Simulation summary

Compound; Case; Method; Remark; Result
V_Ga near the interface of SiO2 with the (1-100) face of GaN; 0.6 Å deep in GaN from interface 2, site coordinated by 3 N and 1 O; HSE; one site in one model; "net spin moment (charge state +3) 0.00 μB; shortest distance across the vacancy, N-N (charge state +3) 1.09 Å"
bare, unpassivated (0001) surface of the α polymorph of Al2O3; O atom (bonded to C, and to Al of the surface) of intact adsorbed COS, adsorption density 0.73 nm⁻²; PBEsol ΔSCF on r2SCAN+rVV10 geometries; not checked against measurements; core-level O 1s binding-energy shift (relative to O bonded to C in gaseous COS) -2.46 eV